Compound	Space group	Case	Functional	Remark	Result
amorphous oxide of In and Zn in the atomic ratio 5:1	-	In atom (bonded to 6 O; 3.63 Å from the defect) at an O vacancy holding one H (charge +1; as H on metal; the missing O was bonded to 3 In; nearest metals In at 2.1 Å, In at 2.3 Å, In at 2.4 Å, Zn at 3.1 Å and In at 3.8 Å)	r²SCAN	such values missed their lab check, which had only other elements; a learned potential made the glass	¹¹⁵In NQCC (C_Q) 319 MHz; EFG tensor asymmetry 0.75
low-cristobalite SiO₂(101) carrying 4.9 single (Q³) SiOH groups per 100 Å²	-	reaction O-AlMe2* + MeNH2 → O-AlMe(NHMe)* + CH4 (co-reactant's ligand exchange; following O-H* + AlMe3 → O-AlMe2* + CH4; the grafted Al is bonded to one O and one OH of the surface), simulation cell of area 1.63 nm²	transition-state theory on rev-vdW-DF2//r2SCAN+rVV10	r2SCAN+rVV10 missed its lab check on barriers	base-10 logarithm of the forward reaction rate constant (s⁻¹) from the adsorbed complex at 100 °C 1.8; base-10 logarithm of the forward reaction rate constant (s⁻¹) from the adsorbed complex at 200 °C 3.9; base-10 logarithm of the forward reaction rate constant (s⁻¹) from the adsorbed complex at 300 °C 5.3; base-10 logarithm of the forward reaction rate constant (s⁻¹) from the adsorbed complex at 400 °C 6.3
sapphire (Al₂O₃)	-	defect pair of a substitutional Mg impurity at the Al site and interstitial Cu (Mg_Al–Cuᵢ), charge +1, spin 1/2, about C1 symmetry, nucleus: Al with 6 O at 1.82 to 1.98 Å and 1 Cu at 2.26 Å, 2.26 Å from the atom with the most spin	r2SCAN on HSE06 geometries	-	²⁷Al quadrupolar coupling constant -2.02 MHz; local spin population from Voronoi analysis -0.003 electrons
gaseous Ti(C5H4tBu)2Cl2	-	derived from the crystal (space group P212121, 4 formula units per primitive cell)	r2SCAN on an unrelaxed geometry taken from a crystal	-	relative energy of S = 1, referenced to S = 0 215 kJ mol⁻¹
F-modified Mo(110) (4.8 F nm⁻² added to the bare surface)	-	recoil ejection of MoF2 from the surface, single trajectory, E_recoil = 10.04 eV, whole-group kick of MoF₂ (shared ligands counted) outward along the surface normal, 10 Mo-Mo + 4 F-Mo anchoring bonds, Mo depth 1.37 Å below the highest atom, 0.84 nm² cell at 0 K	r2SCAN molecular dynamics	-	normal kinetic energy of MoF₂ at 14.84 fs 8.20 eV; normal kinetic energy of MoF₂ at 30.23 fs 5.74 eV; normal kinetic energy of MoF₂ at 50.04 fs 4.17 eV; normal kinetic energy of MoF₂ at 69.48 fs 3.28 eV; normal kinetic energy of MoF₂ at 95.64 fs 2.25 eV; normal kinetic energy of MoF₂ at 125.06 fs 1.61 eV
monoclinic HfO₂	P2₁/c	substitutional Cu impurity at the Hf site (Cu_Hf), q = -2, spin 1/2, with off-center relaxation of Cu, defects at 1×10²⁶ m⁻³, phonon-electron scattering omitted	PBEsol (partly with r2SCAN force constants) + T-matrix and Boltzmann transport	the same calculation in r2SCAN missed its lab check on dopants that give free carriers; the defect's scattering is probably a little low; leaves out scattering by the defect's spin or reorientation; the host's anharmonic force constants fit less well than usual	average phonon-defect scattering rate at 1.5 THz due to force-constant changes only 15 ns⁻¹; average phonon-defect scattering rate at 2 THz due to force-constant changes only 90 ns⁻¹; average phonon-defect scattering rate at 3 THz due to force-constant changes only 77 ns⁻¹; average phonon-defect scattering rate at 4 THz due to force-constant changes only 77 ns⁻¹; average phonon-defect scattering rate at 6 THz due to force-constant changes only 95 ns⁻¹; average phonon-defect scattering rate at 8 THz due to force-constant changes only 100 ns⁻¹
Rh atom inserted into amorphous Hf₂Si₂O₅N₂	-	q = 0, ensemble mean over amorphous models, lowest-energy site in each	r²SCAN	this method missed its lab check; a learned potential made the glass	distance between Rh and the closest atom 2.12 Å
HF₂⁻-mediated Mo–O bond scission in the MoO₃ model cluster MoO₂(OH)-OMoO₂OH in water	-	2 additional explicit water molecules, 1 M etchant, pathway in which the metal first binds the incoming group	ωB97M-V/SMD//B3LYP-D4	this method missed its lab check; includes the metal's uptake of water; the metal may hold too few waters; forms with a further bridge, which can be much lower, were left out	electronic energy of INT3 with respect to the isolated reactants, target bond still intact and a new group other than water coordinated to the metal -111.6 kJ mol⁻¹; electronic energy of the fourth transition state (Mo–O bond breaking) with respect to the isolated reactants -87.7 kJ mol⁻¹; ΔEel(separated reactants → product complex) -122.4 kJ mol⁻¹
SnO2 (P42/mnm) with Mn on 4.17% of the Sn sites (1.1×10²¹ cm⁻³)	-	periodic array of neutral dopants, at the undoped r2SCAN lattice, no spin-orbit coupling	LAK on r2SCAN geometries	not checked against measurements	mean energy of the majority-spin Mn d level in the conduction band relative to the VBM 2.25 eV; bottom of the majority-spin manganese d band within the conduction band above the valence-band edge 2.19 eV; top of the manganese d level, majority spin, in the conduction band, above the valence band edge 2.30 eV; filling of the majority-spin manganese d level in the conduction band 0.0 %; Mn weight of the majority-spin Mn d level in the conduction band 59 %
rearranged NH₂/NH-functionalized a-Si₃N₄ surface	-	recoil ejection of N from the surface, N sitting 2.80 Å below the top atom, 3-fold coordinated to substrate Si, one run after a 11.79 eV kick straight out along the normal, lateral cell area 1.16 nm², 0 K	r2SCAN molecular dynamics	a learned potential made the glass	height of the N atom above its initial position at 74.35 fs 3.52 Å
amorphous oxide of In and Zn in the atomic ratio 1:1	-	O atom (neighbours Zn at 1.98 Å (which has 4 O), Zn at 1.98 Å (3 O), Zn at 2.08 Å (6 O), In at 2.23 Å (6 O); 2.5 Å from the defect) at an O vacancy holding one H (charge -1; as H on metal; the missing O was bonded to 1 In and 3 Zn; nearest metals Zn at 2.2 Å, Zn at 2.2 Å, Zn at 2.2 Å, In at 2.3 Å and Zn at 2.7 Å)	r2SCAN ΔSCF	not checked against measurements; a learned potential made the glass; it may ionize in a larger cell; metals trap two of the electrons, and in HSE06 such forms are almost never as stable as charge +1; without the cell's charged background, about 0.2 eV higher per unit of positive charge	O 1s chemical shift in binding energy, referenced to the average of all O sites in the defect-free film -0.03 eV
zinc-blende GaP	F4̄3m	substitutional Pd impurity at the Ga site (Pd_Ga), charge 0, spin 3/2, about Td symmetry, nucleus: Ga with 4 P at 2.36 Å, 5.45 Å from the atom with the most spin, mean of 6 alike	HSE06	the ground state is unsure	local spin population from Voronoi analysis 0.000 electrons
Ti impurity at a coherent Rh(111)–Ru(0001) interface	-	area per solute 0.75 nm², surface cell ratio 1:1, relative rotation 0°, residual Ru strain -0.6% / -0.6%	RPBE	the same calculation in r2SCAN missed its lab check; an idealized interface, with no sites tried inside the Ru; the conductor would break within itself first	change in Griffith work of interfacial separation per solute atom (Rice-Wang, negative if embrittling), solute on the ruthenium fracture surface 1.67 eV
aqueous [VOF(OH)₂(H₂O)]⁻ ion	-	distorted trigonal bipyramidal, doublet	ωB97M-V/SMD//B3LYP-D4 with no outer waters	-	HOMO energy -9.000 eV; ε_LUMO (orbital may be diffuse) 0.812 eV; continuum solvation energy -319.5 kJ mol⁻¹; magnitude of the dipole moment with the center of mass as origin 6.68 D
2H-MoSe₂	-	substitutional K impurity at the Mo site (K_Mo)	r2SCAN+rVV10	this charge state isn't settled	closest potassium–selenium distance, charge state -3 2.79 Å; off-centre displacement of the K atom at charge -3 0.04 Å
one W adatom on free-standing monolayer h-BN with a tetravacancy (one N and its three neighbours removed) whose 6 rim atoms each hold one H	-	as adsorbed	r2SCAN+rVV10	-	shortest W–H interatomic distance 2.78 Å